Simulation summary

At the r2SCAN level, hexagonal ScHf3Zr3 (No. 176) shows a 400–700 nm absorption cross section per volume of a sphere in water in the small-particle limit of 12 μm²/μm³ and a 700–1350 nm absorption cross section per volume of a sphere in water in the small-particle limit of 4.6 μm²/μm³.

At the r2SCAN level, tetragonal Zr2Pd9In (No. 123) shows a 400–700 nm absorption cross section per volume of a sphere in water in the small-particle limit of 9.5 μm²/μm³ and a 700–1350 nm absorption cross section per volume of a sphere in water in the small-particle limit of 2.3 μm²/μm³.

According to r2SCAN, trigonal TiNbCP (No. 164) has a 400–700 nm absorption cross section per volume of a sphere in water in the small-particle limit of 12 μm²/μm³ and a 700–1350 nm absorption cross section per volume of a sphere in water in the small-particle limit of 4.7 μm²/μm³.

According to r2SCAN, tetragonal V2NiAu (No. 123) has a 400–700 nm absorption cross section per volume of a sphere in water in the small-particle limit of 11 μm²/μm³ and a 700–1350 nm absorption cross section per volume of a sphere in water in the small-particle limit of 4.5 μm²/μm³.

At the r2SCAN level, monoclinic TaPdAu4 (No. 12) shows a 400–700 nm absorption cross section per volume of a sphere in water in the small-particle limit of 12 μm²/μm³ and a 700–1350 nm absorption cross section per volume of a sphere in water in the small-particle limit of 4.9 μm²/μm³.

At the r2SCAN level, NiCu4Al5 (C2/m) shows a 400–700 nm absorption cross section per volume of a sphere in water in the small-particle limit of 13 μm²/μm³ and a 700–1350 nm absorption cross section per volume of a sphere in water in the small-particle limit of 6.8 μm²/μm³.

According to r2SCAN, orthorhombic MoNi2Pd5 (No. 55) has a 400–700 nm absorption cross section per volume of a sphere in water in the small-particle limit of 9.9 μm²/μm³ and a 700–1350 nm absorption cross section per volume of a sphere in water in the small-particle limit of 2.1 μm²/μm³.

At the r2SCAN level, orthorhombic Ru6ZnAl5 (No. 71) shows a 400–700 nm absorption cross section per volume of a sphere in water in the small-particle limit of 28 μm²/μm³ and a 700–1350 nm absorption cross section per volume of a sphere in water in the small-particle limit of 1.8 μm²/μm³.